Calculations on the gas-phase reaction Mo((CH3)3CN)2Cl2 → Mo(CH3C(CH3)N)((CH3)3CN)Cl2 + CH3 with rev-vdW-DF2//PBE0-D3(BJ) (remark: not checked against measurements) yield a 298 K enthalpy of reaction of 256.3 kJ/mol.
Calculations on the dissociation of adsorbed BO into adsorbed B and O on Rh(211) with harmonic transition-state theory on r2SCAN+rVV10//rev-vdW-DF2 (remark: the same calculation in rev-vdW-DF2 missed its lab check on barriers; the slab's lower magnetic state isn't used) yield a base-10 logarithm of the forward reaction rate constant in s⁻¹ at 200 °C of -6.8, a base-10 logarithm of the forward reaction rate constant in s⁻¹ at 300 °C of -3.5, a base-10 logarithm of the forward reaction rate constant in s⁻¹ at 400 °C of -1.1 and a log10 of the site-normalized backward rate constant in s⁻¹ at unit coverages, 300 °C of 3.8.
With r2SCAN+rVV10, we obtain for polar orthorhombic (Pca21) ZrO2 with Ca on 6.25% of the cation sites and W on 6.25% of the cation sites (cell and ions relaxed to zero stress, single Zr28Ca2W2O64 SQS cell) a mass density of 6.145 g/cc and an ω_eff of the polar phonons of 294 1/cm.
With DLPNO-CCSD(T)/CBS//B3LYP-D4 plus ωB97M-V/SMD solvation, we obtain for Si–O bond hydrolysis of Si(OH)3-OH in water (neat H₂O, associative path, 3 added explicit H₂O) (remark: this method missed its lab check) a relative Gibbs energy of the pre-reactive complex (25 °C, separated reactants as zero) of 13.6 kJ/mol, a ΔG of the first intermediate (adduct) vs. separated reactants at 25 °C of 60.1 kJ/mol, a Gibbs energy ΔG of the 2nd intermediate (addition complex) relative to the infinitely separated reactants at 25 °C of 100.9 kJ/mol, a Gibbs free energy change for forming the third intermediate (adduct) from the isolated reactants at 25 °C of 60.4 kJ/mol, a fourth transition-state free energy with respect to infinitely separated reactants (silicon–oxygen bond cleavage, 25 °C) of 63.8 kJ/mol and a relative Gibbs energy of the post-reaction complex (25 °C, separated reactants as zero) of 11.4 kJ/mol.
With r2SCAN+rVV10, we obtain for Si-doped monoclinic Hf0.5Zr0.5O2 (P21/c) with 3.12% of cation sites substituted (cell and ions relaxed to zero stress, single Zr16Hf15SiO64 SQS cell) a mass density of 7.782 g/cc and an ω_eff of the polar phonons of 352 1/cm.
Calculations on the ligand transfer F* + GeCl4 → Cl* + GeFCl3, which hands Cl to a top Ga atom (originally bonded to 3 F and 2 O) on fluorinated β-Ga2O3(010), with 11.6 F per nm² (1.37 nm² cell) with r2SCAN+rVV10 (remark: this method missed its lab check on barriers; the ligand ends on another atom; the surface is metastable, as it has a lower form) yield an overall energy barrier, desorption included (largest energy rise from any state to any later state) of 0.64 eV.
With r²SCAN, we obtain for one F atom replacing one O atom in a-InGaZnO4 cooled at a rate of 270 K ps⁻¹ (charge -1, as a fluoride ion, with two electrons trapped near it, with F bonded to Ga at 1.99 Å, In at 2.17 Å, In at 2.34 Å) (remark: a learned potential made the glass; in a larger cell the conduction band may take its electrons) a highest harmonic vibrational frequency of the defect atoms (host fixed) of 469 1/cm and an atoms-in-molecules (AIM) charge on that fluorine atom of -0.81 e.
Calculations on the surface reaction CHNCH_ads → HCN_ads + CH_ads at the Al/Co-terminated (110) surface of CoAl with rev-vdW-DF2 yield a d_TS(C-N), breaking bond of 1.81 angstrom, a transition-state imaginary-mode wavenumber with immobile slab atoms, sign dropped of 423 1/cm, a transition-state net Bader charge of the adsorbate of -1.94 e and a ZPE difference between transition state and initial state of -0.09 eV.
With r2SCAN+rVV10, we obtain for a t-ZrO2 (001) slab in vacuum (P42/nmc, 6 cation layers) (indices for (a, b, c) = (3.6, 3.6, 5.2) Å, 1 HCl(ads) per 26 Å² on each side) (remark: not checked against measurements; the film left that phase as it relaxed, and what it became depends on the search; sensitive to the arrangement of H; the k-mesh can miss a band edge) an ionisation energy I (mean of top and bottom faces) of 7.92 eV, a mean electron affinity of the two faces of 4.11 eV and a theoretical energy gap (counting any surface states) of 3.81 eV.
Calculations on the aqueous cleavage of the Si-O bond of Si((CH2)3NH2)(OH)2-OSiH3 (a cluster model of a low-k film or a silane's monolayer) by HF2⁻ (3 additional explicit H₂O, etchant at 1 mol L⁻¹, associative reaction path) with PBE0-D3(BJ)/SMD//B3LYP-D4 (remark: this method missed its lab check) yield a ΔG‡(25 °C, largest rise from reactants or any earlier minimum) of 52.2 kJ/mol and a log10 of the per-bond transition state theory rate in s⁻¹ at 25 °C in 1 M etchant of 3.6.
With ωB97M-V//ωB97X-D3(BJ), we obtain for gaseous VCl⁺ (cation of: vanadium monochloride) a lowest-energy spin multiplicity of 4.
Calculations on an O atom (neighbours Ga at 1.93 Å (which has 5 O), Ga at 1.93 Å (5 O), In at 2.09 Å (5 O); 3.69 Å from the defect) at an O vacancy (charge +1; the missing O was bonded to 1 In, 1 Ga and 1 Zn; nearest metals In at 2.3 Å, Zn at 2.3 Å, Ga at 2.6 Å, Zn at 3.2 Å and Ga at 3.6 Å) in amorphous In-Ga-Zn-O (In:Ga:Zn = 1:3:2) with HSE06 on r2SCAN geometries (remark: not checked against measurements; a learned potential made the glass; it may ionize in a larger cell; this form is never the stable one in HSE06) yield a ¹⁷O isotropic hfcc of -54.8 MHz, a principal ¹⁷O HFCC (smallest in magnitude) of -42.0 MHz, a principal ¹⁷O HFCC (middle in magnitude) of -42.1 MHz and a largest-magnitude ¹⁷O A-tensor principal component of -80.2 MHz.
With r2SCAN ΔSCF on r2SCAN+rVV10 geometries, we obtain for a C atom (bonded to 3 F and C; C-F 1.34 to 1.35 Å, C-C 1.51 Å) of intact adsorbed hexafluoroacetylacetone (enol) on bare (110)-oriented tungsten surface (coverage = 0.88/nm2) (remark: its lab check passed, but had no case like this) a C 1s core-level binding energy (CLBE, Fermi-level reference, aligned to one measured peak) of 291.41 eV.
Calculations on an interstitial H atom in ferroelectric orthorhombic HfO2 (charge 0, spin 1/2, about C1 symmetry, nucleus: H with 1 O at 1.05 Å and 3 Hf at 2.30 to 2.54 Å, part of the defect and with the most spin) with HSE06 (remark: this charge is never the stable one; the electron may be partly the host's own) yield a smallest-magnitude principal value of the ¹H hyperfine tensor of 28.4 MHz, an intermediate-magnitude principal value of the ¹H hyperfine tensor of 32.0 MHz and a ¹H principal hyperfine coupling constant (largest in magnitude) of 97.3 MHz.
With B3LYP-D4/C-PCM with 12 explicit outer waters, we obtain for the aqueous [Ca(C2H4O7P2)(H2O)4]²⁻ ion (octahedral, singlet, ligand bound by 2 phosphoryl O, protonated at alcohol O; ligand, in any protonation state: 1-hydroxyethane-1,1-diphosphonate) an average Ca–O bond distance for coordinated phosphoryl groups of 2.314 angstrom, a d_avg(Ca–OH₂) of 2.422 angstrom, a total number of HBs donated to the outer solvating waters of 5 and a number of H-bonds accepted from outer-shell waters of 13.
Calculations on interstitial Al in Ta4N3 [I4/mmm] (an ordered alloy) with PBEsol on r2SCAN geometries (remark: not checked against measurements) yield an impurity formation energy of Al with μ_Al = E_bulk(Al) of 5.76 eV.
With harmonic transition-state theory on RPBE//rev-vdW-DF2, we obtain for the reaction Ir(C2H4)2(acac)* → Ir(CH3C(O)CC(CH3)O)(C2H4)2* + H* on Ir(111) (acac: acetylacetonate) (remark: it probably has a faster way to split) a log10 of the site-normalized backward rate constant in s⁻¹ at unit coverages, 300 °C of 4.2 and a log10 of the reactive sticking coefficient at 300 °C of -12.9.
With r2SCAN-D4/SMD//B3LYP-D4, we obtain for aqueous-phase scission of the germanium–oxygen bond in Ge(OH)F2-OGe(OH)3 (a molecular model for GeO2) by the F⁻ ion (3 additional explicit H₂O, etchant at 1 mol L⁻¹, associative reaction path) (remark: this method missed its lab check; the change with temperature is unreliable) a log10 of the per-bond transition state theory rate in s⁻¹ at 80 °C in 1 M etchant of 9.9.
With scalar-relativistic r2SCAN, we obtain for an isolated F⁰–Kr⁰ atom pair (best candidate found for the electronic ground state) an E_HOMO at R = 1.6 Å of -5.07 eV, an E_HOMO at R = 1.8 Å of -6.81 eV, an E_HOMO at R = 2 Å of -8.24 eV, an E_HOMO at R = 2.2 Å of -9.19 eV and an E_HOMO at R = 2.4 Å of -9.50 eV.
With r2SCAN+rVV10//rev-vdW-DF2, we obtain for the reaction of adsorbed H2 with adsorbed Br to give adsorbed HBr and adsorbed H on the (111) surface of Al3Sc terminated by both Al and Sc (remark: the same calculation in rev-vdW-DF2 missed its lab check) an activation energy relative to the separately adsorbed reactants of 1.40 eV.
With rev-vdW-DF2, we obtain for splitting of chemisorbed AlH2I into adsorbed AlH2 and an iodine adatom on Al-terminated θ-CuAl2(001) a d_TS(Al-I), breaking bond of 3.98 angstrom, a transition-state imaginary-mode wavenumber with immobile slab atoms, sign dropped of 19 1/cm, a transition-state net Bader charge of the adsorbate of -0.59 e and a ZPE difference between transition state and initial state of -0.02 eV.
Calculations on Ge-doped rutile TiO2 (1 Ge replacing Ti in 8 formula units) ((110)-oriented film, in-plane lattice fixed to that of RuO2, space group Cm (No. 8), axes as in undistorted rutile, chosen so that a ≤ b) with r2SCAN+rVV10 (remark: not checked against measurements; for one orientation of the dopants; the cell is polar, so this may be a frozen ferroelectric's response; undoped rutile TiO2 comes out much too soft; includes local shifts around the defects) yield a polarization P from ionic displacements and formal charges of 8.4 μC/cm2.
With transition-state theory on optB88-vdW//r2SCAN+rVV10, we obtain for the reaction Ru(tmm)(CO)3 → Ru(tmm)(CO)2* + CO* (Ru(tmm)(CO)3 = tricarbonyl(trimethylenemethane)ruthenium) at a full inhibitor layer of 1-hexyne (bound by BuCCH → C6H9* + ½ H2; 6.3 per nm²), less one molecule per cell, on Ru (0001), bare (surface cell area 1.57 nm², p = 10 Pa) (remark: not checked against measurements; from a constrained structure, not a true saddle; other bonds change too; the final products' energy is unknown; the top may be a constrained point on the way into the layer; with estimated vibrations) a lg(r_net / s⁻¹) per site, competing pathways excluded, T = 150 °C of -41.4, a lg(r_net / s⁻¹) per site, competing pathways excluded, T = 250 °C of -33.8 and a lg(r_net / s⁻¹) per site, competing pathways excluded, T = 350 °C of -28.5.
Calculations on the anatase phase of TiO2 (Imma phase under -0.5% (100) epitaxial strain) with DD-PBE0 on r2SCAN+rVV10 geometries (remark: not checked against measurements) yield a theoretical energy gap of 3.49 eV.